We ran r²SCAN+rVV10 on Nd₂OsSi₂ in C2/m, No. 12 (remark: 4f moments left out; the magnetic order is undecided) and found that its magnetic moment is 0.07 μB per atom.
We ran r²SCAN+rVV10 on B1 BaSe and found that its magnetic moment is 0.00 μB per atom.
When Ca₅Si₃F (101) in I4/mcm, No. 140 is calculated with r2SCAN, the surface energy per unit area is 0.94 J/m2.
We ran a test of r²SCAN+U's magnetic order (no splitting calculated) on beta-NiC₂O₄ (remark: not an altermagnet) and found that its average altermagnetic spin splitting (HSE06) is 0.000 eV.